{"compound": "ScTiCuGa", "space_group": "P4mm", "method": "HSE12", "calculated VBM–CBM gap [eV]": 0.00}
{"compound": "Pt", "space_group": "Fm-3m", "system": "+1% uniaxial strain along [001]", "method": "WC", "density of states within about 0.2 eV of the Fermi energy [states/eV per atom]": 1.813, "⟨vF⟩ [10⁵ m/s]": 4.249, "Drude ħω_p (rms average over x, y and z) [eV]": 8.769, "bare in-plane plasma frequency ωp,ab [eV]": 8.766, "Drude plasma energy ħω_p along the c axis [eV]": 8.774, "direction-averaged ρλ [10⁻¹⁶ Ω m²]": 3.470, "experiment": "unstrained Pt (Fm-3m): plasma energy 5.1 eV, plasma energy 6.6 eV (300 K, infrared Drude fit)"}
{"compound": "Cs2HgGeCl6", "space_group": "Fm-3m, cubic", "method": "HSE12", "calculated direct gap Eg,dir [eV]": 2.669, "hole effective mass (harmonic mean over directions) [m_0]": 0.468}
{"compound": "InAl3As3Bi", "space_group": "P3m1, trigonal", "method": "DFT-PBEsol", "lowest ω_opt(Γ) (< 0 if imaginary) [cm^-1]": 32.00, "orientation-averaged phonon thermal conductivity at room temperature [W/mK]": 10.85, "κL perpendicular to c at room temperature [W/mK]": 13.10, "κL,c(300 K) [W/mK]": 6.367, "mean κ_lat of the monoisotopic crystal at room temperature [W/mK]": 10.86}
{"compound": "Sr-Mg-Zn-Ga compound SrMgZnGa2", "space_group": "I-4m2, tetragonal", "method": "DFT-HSE06", "bulk modulus B [GPa]": 47}
{"compound": "Mg2CdZnSe4", "space_group": "P-4m2", "system": "+2% biaxial strain in the (110) plane", "method": "MACE-MPA-0 (machine-learned potential)", "volume [A^3/atom]": 27.3}
{"compound": "Zr2Ni2Sn", "space_group": "Cmmm", "system": "+1.5% biaxial strain in the (010) plane, other dimensions held", "method": "DFT-PBEsol", "density of states within about 0.2 eV of the Fermi energy [states/eV per atom]": 0.662, "strain-induced change in total energy [meV atom⁻¹]": 6.893, "direction-averaged in-plane stress σip (positive for tension) [GPa]": 4.109}
{"compound": "Be3Zn2SeTe4", "space_group": "R3m, rhombohedral", "system": "uniaxial strain ∥ [11-20]: -2.25%", "method": "PET-MAD-S 1.6 (machine-learned potential)", "strain-induced change in total energy [meV atom⁻¹]": 3.252, "axial stress under uniaxial loading (tensile positive) [GPa]": -1.992}
{"compound": "SrCa2PbTe3Se", "space_group": "Pm, monoclinic", "method": "evGW@r2SCAN", "calculated VBM–CBM gap [eV]": 3.11}
{"compound": "Mo-Al compound MoAl", "space_group": "Pmma, orthorhombic", "system": "fixed MoPt cell", "method": "HISS", "density of states within about 0.2 eV of the Fermi energy [states/eV per atom]": 0.468, "⟨vF⟩ [10⁵ m/s]": 5.441}
{"compound": "ZnB2GeO6", "space_group": "R-3", "method": "DFT-r2SCAN", "ρ_calc [g/cm³]": 4.859, "mean nearest-neighbour (NN) spacing [Å]": 1.503, "length of lattice vector a [Å]": 4.586, "c lattice constant [Å]": 14.39, "average nearest-neighbor distance at the 6-coordinate Zn site [Å]": 2.125}
{"compound": "Ga4Al3PAs6", "space_group": "R3m, rhombohedral", "method": "DFT-PBEsol", "calculated VBM–CBM gap [eV]": 0.88}
{"compound": "L12 PtNi3", "space_group": "Pm-3m, cubic", "system": "biaxial ε∥ = +1%, (110) plane", "method": "DFT-PBEsol", "volume [A^3/atom]": 11.8}
{"compound": "KRb3BrCl3F4", "space_group": "Amm2", "method": "DFT-r2SCAN", "average nearest-neighbor distance for bromine atoms [Å]": 2.235}
{"compound": "Ag4CuSi", "space_group": "P4/mmm", "method": "DFT-r2SCAN", "volume [A^3/atom]": 18.0}
{"compound": "Tl2PdHgCl6 (thallium palladium mercury chloride)", "space_group": "C2/m, monoclinic", "method": "DFT-PBEsol", "remark": "without LO-TO splitting", "highest optical phonon frequency at Γ [cm^-1]": 352}